First-principles data

With r2SCAN+rVV10, we obtain for monoclinic KNaSe3V [C2/c, no. 15] a total magnetic moment per atom of 0.17 μB/atom.
Calculations on MgNi3Al9 [C2/m] with r2SCAN yield a R(450 nm) of 65 %, a R(550 nm) of 65 %, a R(633 nm) of 67 % and a R(650 nm) of 67 %.